{"formula": "GaAuLa", "sg": "Imm2", "xc": "GGA-PBEsol", "λ_ep": 0.315, "electronic mean free path at T = 300 K [nm]": 7.001}
{"formula": "B11 TiAg", "sg": "P4/nmm", "case": "+3.6% shear strain between [100] and [001]", "xc": "r²SCAN", "remark": "without LO-TO splitting", "ω_max(Γ) [cm⁻¹]": 303}